Computed values

According to r2SCAN+rVV10 with HSE06 band edges, a film of Li2PdO2(001) on PbSe(111) has a band offset VBM(Li2PdO2) − VBM(PbSe) of -1.43 eV.
At the r2SCAN+rVV10 with HSE06 band edges level, Pnma LaGaO3(100) on I4/mmm BaO2(001) shows a band offset VBM(LaGaO3) − VBM(BaO2) of -1.04 eV and a band offset CBM(LaGaO3) − CBM(BaO2) of 0.61 eV.
At the r2SCAN+rVV10 with HSE06 band edges level, a film of SrBi2Ta2O9(100) on Ge(100) shows a band offset VBM(SrBi2Ta2O9) − VBM(Ge) of -3.25 eV and a band offset CBM(SrBi2Ta2O9) − CBM(Ge) of -0.19 eV.
According to r2SCAN+rVV10 with HSE06 band edges, a film of La2TiO5(001) on Cu3TaS4(110) has a band offset VBM(La2TiO5) − VBM(Cu3TaS4) of -1.84 eV and a band offset CBM(La2TiO5) − CBM(Cu3TaS4) of 0.41 eV.
At the r2SCAN+rVV10 with HSE06 band edges level, a film of SiO2(101) (P4_12_12) on Ba3As2O8(0001) shows a band offset VBM(SiO2) − VBM(Ba3As2O8) of -2.07 eV and a band offset CBM(SiO2) − CBM(Ba3As2O8) of -0.79 eV.
At the r2SCAN+rVV10 with HSE06 band edges level, a film of TiO2(100) (P4_2/mnm) on trigonal GeO2(10-11) shows a band offset VBM(TiO2) − VBM(GeO2) of 1.30 eV and a band offset CBM(TiO2) − CBM(GeO2) of -0.75 eV.
According to r2SCAN+rVV10 with HSE06 band edges, a film of As2Se3(010) on InP(110) has a band offset VBM(As2Se3) − VBM(InP) of -0.30 eV and a band offset CBM(As2Se3) − CBM(InP) of 0.28 eV.
According to r2SCAN+rVV10 with HSE06 band edges, a film of Be2C(111) on InP(111)B has a band offset VBM(Be2C) − VBM(InP) of 0.45 eV and a band offset CBM(Be2C) − CBM(InP) of 0.98 eV.